{"formula": "Mg4Pt5Cu", "sg": "P4/mmm", "xc": "N12", "density of states N(E) averaged over approximately EF ± 0.2 eV [states/eV per atom]": 0.252}
{"formula": "Sn₂ZrHf₅Ge", "sg": "No. 38", "xc": "DFT-PBEsol", "density of states N(E) averaged over approximately EF ± 0.4 eV [states/eV per atom]": 0.495}
{"formula": "(010)-oriented InSb₂Se surface", "sg": "No. 2", "case": "20.9 Å slab", "xc": "DFT (r2SCAN)", "electron affinity (EA) [eV]": 3.97}
{"formula": "Zr4AlN3", "sg": "P63/mmc", "case": "neutral N vacancy (site 1 of 2), 48-atom cell", "xc": "N12", "density of states N(E) averaged over approximately EF ± 0.4 eV [states/eV per atom]": 0.318}
{"formula": "Pb3SnS2Se2", "sg": "P-1", "case": "Tl substituting for Pb (next to 4 S and 2 Se), 1 in 12", "xc": "hybrid DFT (HSE06)", "calculated largest spacing between adjacent energy levels near the Fermi level [eV]": 0.507, "calculated HOMO-LUMO energy gap ΔEHL [eV]": 0.000}
{"formula": "K2TiS3", "sg": "C2/c", "case": "Bi substituting for Ti, 1 in 4", "xc": "DFT (r2SCAN)", "remark": "doubtful", "net magnetic moment of the simulation cell (spin only) [μB]": 0.332, "highest spin moment of any atom [μB]": 0.038}
{"formula": "V₅S₄", "sg": "No. 87", "case": "silver substitutional on vanadium (12-fold site), 1 out of 15", "xc": "hybrid DFT (HSE06)", "substitution energy [eV]": 4.02}
{"formula": "Cu₂AsSe₂S", "sg": "No. 36", "xc": "hybrid DFT (HSE06)", "density of states N(E) averaged over approximately EF ± 0.4 eV [states/eV per atom]": 0.401}